crystal, symmetry, system, theory, remark, result
Ni2 Si2 Y1, I4/mmm, -2% biaxial strain in the (110) plane, PET-OMAD-S (machine-learned potential), -, E_strain 7.438 meV/atom; average of the two in-plane principal stresses (tension taken as positive) -4.305 GPa
zinc-blende aluminum phosphide, F4̄3m, "-2.4% biaxial strain in the (111) plane, other dimensions held", DFT (PBEsol), -, E_strain 16.53 meV/atom; average of the two in-plane principal stresses (tension taken as positive) -5.643 GPa
In1 S3 Si1, P3̄1m, +1% biaxial strain in the (0001) plane, PET-MAD-S 1.6+D3(BJ) (machine-learned potential), -, E_strain 2.053 meV/atom; average of the two in-plane principal stresses (tension taken as positive) 1.500 GPa
wurtzite ZnS, P63mc, +4.5% shear strain between [0001] and [11-20], Stillinger-Weber (force field), -, E_strain 2.750 meV/atom; shear stress τ 1.010 GPa
B20 ruthenium monosilicide, -, +1% uniaxial strain along [110], SOGGA11, -, E_strain 0.956 meV/atom; uniaxial stress (tension positive) 2.369 GPa
In2Ga2As3Sb, P3m1, +1% biaxial strain in the (0001) plane, GFN1-xTB (tight binding), -, E_strain 1.499 meV/atom; average of the two in-plane principal stresses (tension taken as positive) 0.898 GPa
Ca1 H6 Lu1 Na1, P6̄, -0.5% biaxial strain in the (0001) plane, r2SCAN+SOC, -, E_strain 0.201 meV/atom; average of the two in-plane principal stresses (tension taken as positive) -0.604 GPa
tetragonal YOF, P4/nmm, +3% shear strain between [110] and [001], PET-OMat-S (machine-learned potential), -, E_strain 1.080 meV/atom; shear stress τ 0.834 GPa
SrAlInSnO6, R3, +2% biaxial strain in the (11-20) plane, DFT (PBEsol), -, E_strain 6.912 meV/atom; average of the two in-plane principal stresses (tension taken as positive) 3.733 GPa
Rb2TlI3, Immm, -1.5% biaxial strain in the (001) plane, DFT-LDA, -, E_strain 1.666 meV/atom; average of the two in-plane principal stresses (tension taken as positive) -0.436 GPa
lithium oxide (Li₂O), Pnma, -1.2% biaxial strain in the (001) plane, DFT (r2SCAN), -, E_strain 1.365 meV/atom; average of the two in-plane principal stresses (tension taken as positive) -2.462 GPa
La2GeMoO8, I-4, +1.6% biaxial strain in the (001) plane, SevenNet-0 (machine-learned potential), -, E_strain 3.986 meV/atom; average of the two in-plane principal stresses (tension taken as positive) 2.818 GPa
Li2 O4 Rb2 Th1, C2/m, +1.5% biaxial strain in the (010) plane, rMS-RPBEl, doubtful: the cell isn't fully relaxed, E_strain 2.186 meV/atom; average of the two in-plane principal stresses (tension taken as positive) 1.501 GPa
Hf1 La1 Nb1 O6, P3̄1c, +0.5% biaxial strain in the (0001) plane, SevenNet-l3i5+D3(BJ) (machine-learned potential), -, E_strain 0.599 meV/atom; average of the two in-plane principal stresses (tension taken as positive) 1.339 GPa
calcium tungstate (CaWO₄), I4₁/a, +3.38% shear strain between [110] and [001], PET-MAD-S 1.6 (machine-learned potential), -, E_strain 1.553 meV/atom; shear stress τ 1.137 GPa
cubic zirconium carbide, -, "+2% uniaxial strain along [111], other dimensions held", CHGNet 0.3.0 (machine-learned potential), -, E_strain 4.343 meV/atom; uniaxial stress (tension positive) 5.476 GPa
rock-salt gallium nitride, -, -1% uniaxial strain along [001], PET-MAD-S 1.6 (machine-learned potential), -, E_strain 0.708 meV/atom; uniaxial stress (tension positive) -2.424 GPa
In1 O1 Sr3, Pm3̄m, -2% biaxial strain in the (001) plane, revTPSS, doubtful, E_strain 2.960 meV/atom
rock-salt tin telluride, Fm3̄m, +2% biaxial strain in the (111) plane, N12, -, E_strain 4.713 meV/atom; average of the two in-plane principal stresses (tension taken as positive) 1.237 GPa
Al1 Ir1 Ti1 Zn1, F4̄3m, -1% uniaxial strain along [111], PET-OMat-S (machine-learned potential), -, E_strain 1.235 meV/atom; uniaxial stress (tension positive) -2.742 GPa
Hg1 S1 Te4 Zn4, R3m, +1% uniaxial strain along [1-100], PBEsol+D3(BJ), -, E_strain 0.408 meV/atom; uniaxial stress (tension positive) 0.527 GPa
argutite (germanium dioxide), -, +1.5% shear strain between [001] and [110], vdW-DF-C09, -, E_strain 0.912 meV/atom; shear stress τ 1.973 GPa
MgMoN2, P63/mmc, +6.75% shear strain between [0001] and [11-20], DFT (r2SCAN), -, E_strain 24.81 meV/atom; shear stress τ 12.13 GPa
niobium diarsenide (NbAs₂), C2/m, +1.5% biaxial strain in the (100) plane, HISS+SOC, -, E_strain 7.550 meV/atom; average of the two in-plane principal stresses (tension taken as positive) 4.373 GPa
TiAg, Pmma, "+2.4% biaxial strain in the (010) plane, other dimensions held", DFT (r2SCAN), doubtful, E_strain 14.37 meV/atom
Ba1 Ca2 P2, P3̄m1, -1.5% uniaxial strain along [11-20], rev-vdW-DF2, -, E_strain 1.221 meV/atom; uniaxial stress (tension positive) -0.829 GPa
Hg1 Mg3 Te4, P4̄3m, +3% uniaxial strain along [001], DFT (PBEsol), -, E_strain 2.028 meV/atom; uniaxial stress (tension positive) 0.676 GPa
Cd3 Se2 Te3 Zn2, R3m, -0.75% biaxial strain in the (0001) plane, PET-OMat-S (machine-learned potential), -, E_strain 0.892 meV/atom; average of the two in-plane principal stresses (tension taken as positive) -0.610 GPa
Pd1 Pt2 Sc2 Zr1, C2/c, -1% biaxial strain in the (001) plane, SevenNet-0 (machine-learned potential), -, E_strain 1.839 meV/atom; average of the two in-plane principal stresses (tension taken as positive) -1.538 GPa
As1 B2 N1, P4̄m2, +0.8% uniaxial strain along [001], r2SCAN+rVV10, -, E_strain 0.755 meV/atom; uniaxial stress (tension positive) 3.380 GPa
BaZnO2, Cmcm, "+3% biaxial strain in the (010) plane, other dimensions held", DFT (r2SCAN), -, E_strain 17.57 meV/atom; average of the two in-plane principal stresses (tension taken as positive) 5.938 GPa
cubic double perovskite strontium aluminum niobate, -, -0.5% biaxial strain in the (110) plane, MACE-MPA-0 (machine-learned potential), -, E_strain 0.647 meV/atom; average of the two in-plane principal stresses (tension taken as positive) -1.714 GPa